## substitutional P at a lattice site 4.6 Å below the stepped Ir(211) surface
RPBE on rescaled rev-vdW-DF2 geometries results
remark: the same calculation in rev-vdW-DF2 missed its lab check on pure metals
substitution energy (P taken from gaseous PH3 minus 3/2 H2, Ir returned to solid Ir): 1.51 eV